Calculated properties

| compound | space group | system | functional | remark | result | experiment |
|---|---|---|---|---|---|---|
| AlTi2C MAX phase | - | at 3 GPa | LDA (VWN) | - | density of states within about 0.2 eV of the Fermi energy 0.350 states/eV per atom | - |
| Mn3Ge | Pm-3m | - | AM05 | - | density of states within about 0.2 eV of the Fermi energy 1.155 states/eV per atom; average band velocity magnitude at EF 1.874 10⁵ m/s; DOS spin polarization near EF 65.29 %; largest atomic spin magnetic moment 1.639 μ_B | Mn3Ge (hexagonal, P63/mmc): ordered moment 2 μB (for Mn, neutron diffraction) |
| TiIrO4 | Cmmm | +1.8% shear strain between [010] and [100] | RPBE | - | density of states within about 0.2 eV of the Fermi energy 0.395 states/eV per atom | - |
| cobalt aluminide (CoAl) | P213, No. 198 | - | r2SCAN meta-GGA | - | density of states within about 0.2 eV of the Fermi energy 0.838 states/eV per atom; DOS spin polarization near EF -32.39 %; largest atomic spin magnetic moment 0.775 μ_B | - |
| Nb2Ti3N5 | R-3m, No. 166 | on the lattice of Hf3Nb2N5 | r²SCAN+rVV10 | - | density of states within about 0.2 eV of the Fermi energy 0.468 states/eV per atom | - |
| lanthanum disulfide (LaS2) | P4/nmm, No. 129 | on the lattice of ErS2 | LDA+U | - | density of states within about 0.2 eV of the Fermi energy 0.168 states/eV per atom | - |
| ThPd2H2 | P6/mmm | - | DFT-LDA | - | density of states within about 0.2 eV of the Fermi energy 0.432 states/eV per atom | - |
| Sn2Au2NiIn | Immm, No. 71 | - | r2SCAN meta-GGA | - | density of states within about 0.2 eV of the Fermi energy 0.437 states/eV per atom | - |
| BiCuF4 | Cmmm, No. 65 | at 12 GPa | revTPSS | doubtful | density of states within about 0.2 eV of the Fermi energy 0.329 states/eV per atom | - |
| ScTiC2 | R-3m | +1% uniaxial strain along [0001] | RPBE | - | density of states within about 0.2 eV of the Fermi energy 0.431 states/eV per atom; average band velocity magnitude at EF 5.637 10⁵ m/s | - |
| Ti2ZrN3 | I4/mmm, No. 139 | -2% biaxial strain in the (001) plane | LDA (VWN) | - | density of states within about 0.2 eV of the Fermi energy 0.373 states/eV per atom | - |
| NaSb | F-43m, No. 216 | - | r2SCAN meta-GGA | - | density of states within about 0.2 eV of the Fermi energy 1.932 states/eV per atom; average band velocity magnitude at EF 3.087 10⁵ m/s; relative energy E_rel (reference: P21/c structure) 1055 meV/atom | - |
| palladium monosilicide (PdSi) | Pm-3m, No. 221 | - | DFT (PBEsol) | - | density of states within about 0.2 eV of the Fermi energy 0.338 states/eV per atom; average band velocity magnitude at EF 9.327 10⁵ m/s; Voigt–Reuss–Hill shear modulus 30.58 GPa; Hill-averaged Young's modulus 86.76 GPa; elastic stiffness c11 199.6 GPa; elastic stiffness c12 166.8 GPa | - |
| Ni3Co | R-3m, No. 166 | -0.5% uniaxial strain along [0001] | DFT-LDA | - | density of states within about 0.2 eV of the Fermi energy 1.278 states/eV per atom; average band velocity magnitude at EF 2.807 10⁵ m/s; DOS spin polarization near EF -72.51 %; largest atomic spin magnetic moment 1.570 μ_B | unstrained Ni3Co (Fm-3m): ordered moment 1.9 μB (for Co, neutron diffraction) |
| CuAgAl2 | P-6m2, No. 187 | on the lattice of Co2AgCu | DFT (PBE) | - | density of states within about 0.2 eV of the Fermi energy 0.312 states/eV per atom; average band velocity magnitude at EF 8.313 10⁵ m/s | - |
| NiPtRu2 | P2/m, No. 10 | at 6 GPa | DFT (PBEsol) | - | density of states within about 0.2 eV of the Fermi energy 1.502 states/eV per atom; average band velocity magnitude at EF 3.066 10⁵ m/s | - |
| NbTiBa2O6 | P4/mmm, No. 123 | -2% biaxial strain in the (001) plane | r2SCAN meta-GGA | - | density of states within about 0.2 eV of the Fermi energy 0.204 states/eV per atom | - |
| Al2CuAgNi2 | Amm2, No. 38 | - | DFT (PBEsol) | - | density of states within about 0.2 eV of the Fermi energy 0.376 states/eV per atom | - |
| NbMoSe4 | - | sheet, +2.25% biaxial strain in its plane | DFT (PBE) | - | density of states within about 0.2 eV of the Fermi energy 0.574 states/eV per atom; elastic strain energy 11.32 meV/atom; average in-plane stress (tensile positive) 2.453 N/m | - |
| Ge2SbAuTe5 | P3m1, No. 156 | - | optB88-vdW | - | density of states within about 0.2 eV of the Fermi energy 0.587 states/eV per atom | - |
| SnSi2CGe2 | Cm | +1.2% biaxial strain in the (001) plane | DFT (PBE) | doubtful | density of states within about 0.2 eV of the Fermi energy 0.156 states/eV per atom | - |
| CuBiS3 | R-3c | at 6 GPa | r2SCAN meta-GGA | doubtful | density of states within about 0.2 eV of the Fermi energy 0.327 states/eV per atom | - |
| WN | P63mc | -1.2% biaxial strain in the (0001) plane | SCAN | - | density of states within about 0.2 eV of the Fermi energy 0.610 states/eV per atom; average band velocity magnitude at EF 4.370 10⁵ m/s; elastic strain energy 5.955 meV/atom; mean in-plane stress (negative in compression) -6.164 GPa | - |
| Ge2Si3C3Sn2 | R3m, No. 160 | - | rev-vdW-DF2 | - | density of states within about 0.2 eV of the Fermi energy 0.154 states/eV per atom | - |
| Nb2ZrHfN4 | Pmm2, No. 25 | -1% biaxial strain in the (001) plane | optB88-vdW | - | density of states within about 0.2 eV of the Fermi energy 0.433 states/eV per atom | - |
| Ni3Pt3Fe2 | Pmmm, No. 47 | - | DFT (PBEsol) | - | density of states within about 0.2 eV of the Fermi energy 0.852 states/eV per atom; DOS spin polarization near EF -51.82 %; largest atomic spin magnetic moment 3.050 μ_B | - |
| ZrHf3C2N2 | P4mm, No. 99 | - | DFT (PBE) | - | density of states within about 0.2 eV of the Fermi energy 0.203 states/eV per atom | - |
| Cd2OTe | P3m1, No. 156 | at 2 GPa | MS2 | - | density of states within about 0.2 eV of the Fermi energy 0.244 states/eV per atom | - |
| indium(III) arsenide (InAs) | P63/mmc, No. 194 | - | DFT (PBEsol) | - | density of states within about 0.2 eV of the Fermi energy 0.395 states/eV per atom; average band velocity magnitude at EF 7.898 10⁵ m/s; relative energy vs. the wurtzite polymorph 176.5 meV/atom | - |
| Cd3B2Pb3C2 | P-6m2, No. 187 | - | r2SCAN meta-GGA | - | density of states within about 0.2 eV of the Fermi energy 0.401 states/eV per atom | - |
| RuNi3CuAl5 | P4mm | - | rev-vdW-DF2 | - | density of states within about 0.2 eV of the Fermi energy 0.329 states/eV per atom | - |
| AlAgCaLi | F-43m, No. 216 | at 10 GPa | r2SCAN meta-GGA | - | density of states within about 0.2 eV of the Fermi energy 0.471 states/eV per atom; average band velocity magnitude at EF 5.154 10⁵ m/s | - |